Simulation summary

r2SCAN gives hexagonal ThPtGa (P-62m, no. 189) a bulk modulus B of 129 GPa. r2SCAN gives β-Si3N4 (P63/m) a ρ of 3.20 g/cm³, a decomposition energy (negative if stable) of -498 meV/atom and a cohesive energy of the solid of 6.01 eV atom⁻¹. Measurements on it find a density of 3170 kg/m³ (β). Measurements on Si3N4 (hexagonal) find a cohesive energy of 5.93 eV per atom (atomization energy from thermochemical data at 298 K). r2SCAN predicts that the rhombohedral Pr2Ir3Al (10-11) surface (R-3m, no. 166) has an electron work function of 2.98 eV. r2SCAN predicts that Zn32Ta15AsO72 (P3) has a V/N of 10.9 Å^3/atom.